{"formula": "BaMn2Bi2", "sg": "I4/mmm", "case": "(103) surface, ending in Mn over Bi", "xc": "r2SCAN+rVV10", "magnetic moment within the atomic spheres of the uppermost Mn atoms [μ_B]": 4.30}
{"formula": "CuAl2-type iron distannide", "case": "(100) facet, top layer Sn, then Fe", "xc": "r2SCAN", "magnetic moment within the atomic spheres of the uppermost Fe atoms [μ_B]": 2.49}
{"formula": "sarcopside-type Ni3(PO4)2", "sg": "P21/c", "case": "(100) surface, ending in O over NiPO2", "xc": "r2SCAN+U", "magnetic moment within the atomic spheres of the uppermost Ni atoms [μ_B]": 1.70}
{"formula": "La3Mn4Sn4", "sg": "Immm", "case": "(100) surface, ending in La3Mn4Sn4 over La3Mn4Sn4", "xc": "r2SCAN", "magnetic moment within the atomic spheres of the uppermost Mn atoms [μ_B]": 4.21}
{"formula": "Mn3As2", "sg": "#12", "case": "(010) facet, top layer Mn3As2, then Mn3As2", "xc": "r2SCAN", "magnetic moment within the atomic spheres of the uppermost Mn atoms [μ_B]": 4.05}
{"formula": "CoPt2", "sg": "#139", "case": "(101) facet, top layer a half layer of Co, then Pt", "xc": "r2SCAN", "magnetic moment within the atomic spheres of the uppermost Co atoms [μ_B]": 2.24, "magnetic moment within the atomic spheres of the uppermost Pt atoms [μ_B]": 0.33}
{"formula": "iron(III) fluoride", "sg": "#221", "case": "(100) facet, top layer a half layer of F, then FeF2", "xc": "r2SCAN+U", "magnetic moment within the atomic spheres of the uppermost Fe atoms [μ_B]": 3.92}
{"formula": "Y2FeAl4Ge2", "sg": "#139", "case": "(001) facet, top layer Y, then Ge", "xc": "r2SCAN", "magnetic moment within the atomic spheres of the uppermost Fe atoms [μ_B]": 0.74}
{"formula": "Sc8CoCu2", "sg": "#12", "case": "(001) facet, top layer Sc, then Sc and Cu", "xc": "r2SCAN", "magnetic moment within the atomic spheres of the uppermost Co atoms [μ_B]": 0.99}
{"formula": "dichromium carbide", "sg": "#58", "case": "(110) facet, top layer Cr, then Cr and 2 C", "xc": "r2SCAN", "magnetic moment within the atomic spheres of the uppermost Cr atoms [μ_B]": 2.94}
{"formula": "Ba2V3O9", "sg": "#4", "case": "(001) facet, top layer O, then BaO", "xc": "r2SCAN", "magnetic moment within the atomic spheres of the uppermost V atoms [μ_B]": 0.00}
{"formula": "FeB-type EuCu", "case": "(001) facet, top layer Eu, then Cu", "xc": "r2SCAN", "magnetic moment within the atomic spheres of the uppermost Eu atoms [μ_B]": 6.93}
{"formula": "Y2V2O7", "sg": "#2", "case": "(010) facet, top layer O, then O and YV", "xc": "r2SCAN+U", "magnetic moment within the atomic spheres of the uppermost V atoms [μ_B]": 1.30}
{"formula": "BaNd2CoS5", "sg": "I4/mcm", "case": "(101) surface, ending in half a plane of S over Nd", "xc": "r2SCAN", "remark": "4f moments left out", "magnetic moment within the atomic spheres of the uppermost Co atoms [μ_B]": 2.24}
{"formula": "alpha-scandium", "case": "(10-10) facet, top layer Sc, then Sc", "xc": "r2SCAN", "magnetic moment within the atomic spheres of the uppermost Sc atoms [μ_B]": 0.34}
{"formula": "Ba4InIr3O12", "sg": "#12", "case": "(001) facet, top layer a half layer of In, then O", "xc": "r2SCAN", "magnetic moment within the atomic spheres of the uppermost Ir atoms [μ_B]": 0.79}
{"formula": "Sr2RuO5", "sg": "#62", "case": "(001) facet, top layer Sr, then O", "xc": "r2SCAN", "magnetic moment within the atomic spheres of the uppermost Ru atoms [μ_B]": 0.93}
{"formula": "Sc2V2O7", "sg": "P-1", "case": "(100) surface, ending in O over O and Sc", "xc": "r2SCAN+U", "magnetic moment within the atomic spheres of the uppermost V atoms [μ_B]": 0.22}
{"formula": "SrV2O5", "sg": "#59", "case": "(021) facet, top layer O, then O and V", "xc": "r2SCAN+U", "magnetic moment within the atomic spheres of the uppermost V atoms [μ_B]": 0.01}
{"formula": "Mn3Ta2S8", "sg": "Pbam", "case": "(100) surface, ending in S over Mn, S, S, Ta and S", "xc": "r2SCAN", "magnetic moment within the atomic spheres of the uppermost Mn atoms [μ_B]": 3.26}
{"formula": "KMnAs", "sg": "#129", "case": "(001) facet, top layer K, then As", "xc": "r2SCAN+rVV10", "remark": "The ionisation energy lies outside the usual range, so it may be wrong", "magnetic moment within the atomic spheres of the uppermost Mn atoms [μ_B]": 4.05}
{"formula": "betaII-lithium manganese silicate", "case": "(120) facet, top layer Li, then MnO, O and LiO", "xc": "r2SCAN+U", "magnetic moment within the atomic spheres of the uppermost Mn atoms [μ_B]": 3.96}
{"formula": "Y2Ti3Si4", "sg": "#14", "case": "(010) facet, top layer a half layer of Ti, then Si", "xc": "r2SCAN", "magnetic moment within the atomic spheres of the uppermost Ti atoms [μ_B]": 1.14}
{"formula": "AgTiF6", "sg": "P-1", "case": "(01-1) surface, ending in F over 2 F", "xc": "r2SCAN", "magnetic moment within the atomic spheres of the uppermost Ag atoms [μ_B]": 0.60}
{"formula": "Cu3Nb2O8", "sg": "#2", "case": "(12-2) facet, top layer CuO3, then CuNb2O2", "xc": "r2SCAN", "magnetic moment within the atomic spheres of the uppermost Cu atoms [μ_B]": 0.55}
{"formula": "CuB2S4O16", "sg": "P-1", "case": "(-111) surface, ending in 2 O over B", "xc": "r2SCAN", "magnetic moment within the atomic spheres of the uppermost Cu atoms [μ_B]": 0.71}
{"formula": "NiPt", "sg": "#166", "case": "(01-12) facet, top layer NiPt, then NiPt", "xc": "r2SCAN", "magnetic moment within the atomic spheres of the uppermost Ni atoms [μ_B]": 1.08}
{"formula": "Cu2Sb-type manganese aluminum germanide", "sg": "#129", "case": "(101) facet, top layer Al, then Mn", "xc": "r2SCAN", "magnetic moment within the atomic spheres of the uppermost Mn atoms [μ_B]": 3.38}
{"formula": "Ba2RhN2", "sg": "#139", "case": "(001) facet, top layer BaN, then Rh", "xc": "r2SCAN", "magnetic moment within the atomic spheres of the uppermost Rh atoms [μ_B]": 0.41}
{"formula": "Fe2AlGe", "sg": "#123", "case": "(111) facet, top layer Fe2AlGe, then Fe2AlGe", "xc": "r2SCAN", "magnetic moment within the atomic spheres of the uppermost Fe atoms [μ_B]": 2.66}
{"formula": "double perovskite Sr2GdRuO6", "case": "(10-1) facet, top layer O, then O and O", "xc": "r2SCAN", "magnetic moment within the atomic spheres of the uppermost Ru atoms [μ_B]": 1.37, "magnetic moment within the atomic spheres of the uppermost Gd atoms [μ_B]": 6.73}
{"formula": "BiMnGeO5", "sg": "#15", "case": "(100) facet, top layer O, then O and BiMnGeO", "xc": "r2SCAN+U", "magnetic moment within the atomic spheres of the uppermost Mn atoms [μ_B]": 3.34}